First-principles data

With r2SCAN, we obtain for Sr3Mg2Cu2As4 (P-3m1) a K/G of 1.36, a longitudinal speed of sound of 4.93 km/s, a speed of sound (transverse waves) of 3.00 km/s, an average sound velocity of 3.32 km/s, a Debye temperature of 345 K and a minimum lattice thermal conductivity of 0.74 W m⁻¹ K⁻¹.